r2SCAN run on CaIrIn5 (space group P4/mmm) finished: bare intraband plasma frequency ħω_p = 4.92 eV, minimum unscreened plasma energy over polarizations = 4.80 eV, lowest plasmon energy = 12.20 eV, localized surface plasmon resonance quality factor −ε_1/ε_2 at 633 nm = 0.39, fraction of incident sunlight absorbed by an opaque specimen = 36 %, luminous transmittance of a 10 nm thick film = 20 %
r2SCAN run on La3MgZn2 (space group P4/mmm) finished: position of the reflectivity dip = 540 nm, R at the reflectance dip = 59 %
r2SCAN run on NaHg2O2Br (space group P6_222, no. 180) finished: V/N = 20.5 Å^3/atom
r2SCAN shifted to the HSE06 gap run on LiVO2F2 (space group P21/c) finished: static index of refraction (electronic only) = 2.04, high-frequency dielectric constant ε_∞ = 4.17, 589 nm refractive index = 2.13, long-wavelength birefringence = 0.216, Δn(589 nm) = 0.253, V-number = 16
r2SCAN run on Y-Co-Bi compound Y5Co2Bi (space group I4/mcm, no. 140) finished: d_NN(Y–Co) = 2.87 Å, d_NN(Y–Bi) = 3.32 Å
r2SCAN run on CuAs3O8 (space group C2/m) finished: V/N = 13.2 Å^3/atom
r2SCAN run on Ca2CoC (calcium cobalt carbide) (space group I-42d, no. 122) finished: mean net atomic charge of Ca from Bader analysis = 1.22 e, mean net atomic charge of Co from Bader analysis = -0.73 e, mean net atomic charge of C from Bader analysis = -1.68 e
r2SCAN run on MnZr2S4 (space group C2/m) finished: total magnetic moment per atom = 0.00 μB per atom